DFT results

crystal & space group & system & theory & remark & result \\
\hline
SrZrO$_3$ (strontium zirconium oxide) & Pnma, no. 62 & (100) surface, 8.7 Å slab & DFT-r2SCAN & - & E$_{vac}$ − E$_{VBM}$ 6.13 eV \\
intermetallic Rh$_3$CoNi$_2$ & R32, no. 155 & - & LDA (VWN) & doubtful: it includes the strain energy of another functional's geometry & energy relative to the composition-weighted average of RhCo and RhNi in their P$\bar{6}$m2 forms -10.15 meV per atom \\
tetragonal SnBaF₄ & - & 2D sheet, 2-layer-thick film & DFT-HSE06 & - & E$_{vac}$ − E$_{VBM}$ 6.26 eV \\
WHfS$_2$Se$_2$ & P3m1, no. 156 & V$_{Se}^{0}$ (next to 3 Hf), 24-atom simulation cell, with respect to the elemental phases & DFT (LDA) & doubtful: it includes the strain energy of another functional's geometry & formation enthalpy 2.15 eV \\
B20 RhSi & P213 & (001) surface, 4.7 Å film & DFT-PBE & - & electron work function 4.52 eV \\
ordered Zn$_{0.5}$Hg$_{0.5}$In$_2$S$_4$ & F$\bar{4}$3m, no. 216 & - & PET-OMAD-S (machine-learned potential) & - & isotropic shear modulus μ (Hill approximation) 22.31 GPa; Young's modulus (Voigt–Reuss–Hill average) 60.55 GPa; highest Gamma-point phonon wavenumber of the calculated cell 364.8 cm-1; energy relative to the composition-weighted average of ZnIn$_2$S$_4$ and HgIn$_2$S$_4$ in their Fd$\bar{3}$m forms 7.429 meV per atom; Poisson's ratio (Hill) 0.357; longitudinal sound velocity v$_l$ (polycrystalline) 4.362 km/s \\
ordered Al$_{0.5}$Ga$_{0.5}$P$_{0.75}$As$_{0.25}$ & Amm2, no. 38 & - & DFT-r2SCAN & - & isotropic shear modulus μ (Hill approximation) 51.43 GPa; Young's modulus (Voigt–Reuss–Hill average) 128.7 GPa; Poisson's ratio (Hill) 0.252; calculated Vickers hardness (empirical relation) 7.765 GPa; longitudinal sound velocity v$_l$ (polycrystalline) 6.609 km/s; polycrystalline shear wave velocity 3.808 km/s \\
YInTe$_2$Cl$_2$ & Pc, no. 7 & atomically thin sheet, 1 ML & DFT (LDA) & doubtful: it includes the strain energy of another functional's geometry & formation enthalpy -1.29 eV atom⁻¹ \\
beta-MoGe$_2$ & I4/mmm, no. 139 & biaxially strained by +1% in the (001) plane & SCAN & - & D(E) averaged from about 0.4 eV below to about 0.4 eV above E$_F$ 0.191 states/eV per atom \\
intermetallic LuAl$_3$ & P6$_3$/mmc, no. 194 & Pb$_{Al}$, substituted fraction x = 1/18 & DFT-PBEsol & - & D(E) averaged from about 0.4 eV below to about 0.4 eV above E$_F$ 0.360 states/eV per atom \\
TaPt$_3$SSe$_7$ & P3m1, no. 156 & - & PBE+D3(BJ) & - & unit-cell parameter a 3.676 angstrom; lattice constant c 20.89 angstrom \\
ZrN (zirconium nitride) & - & (10$\bar{1}$0) surface slab, approximately 8 Å thick & DFT-r2SCAN & - & D(E) averaged from about 0.2 eV below to about 0.2 eV above E$_F$ 0.358 states/eV per atom \\
ordered Cs$_{0.25}$K$_{0.75}$NaSe & P$\bar{4}$3m, no. 215 & - & RPBE & - & average electron effective mass 0.30 mₑ \\
NaSbO$_2$ & C2/c, no. 15 & - & DFT-r2SCAN & - & harmonic mean of the directional hole effective masses 0.942 mₑ \\
VNbO4 & Imm2 & (100) surface, 6.0 Å film & DFT-PBE & - & average nearest-neighbor distance ⟨d$_{NN}$⟩ 1.850 angstrom; height difference between the highest and lowest nuclei in the film 5.233 angstrom; minimum distance between any two atoms 1.814 angstrom \\
BSb & - & Ge$_{B}$ in a sheet, substituted fraction x = 1/16 & DFT-PBE & - & CBM depth below vacuum 4.60 eV \\